Computed values

When Ca5AsP7 in Cm is calculated with evGW0@r2SCAN, the theoretical smallest direct gap is 2.173 eV.

We ran HSE06 hybrid DFT on Ag2P2O7 in C2/m (+2.25% shear strain between [001] and [010]) and found that its theoretical smallest direct gap is 0.722 eV, its energy relative to the unstrained cell is 0.816 meV/atom and its shear stress is 0.894 GPa.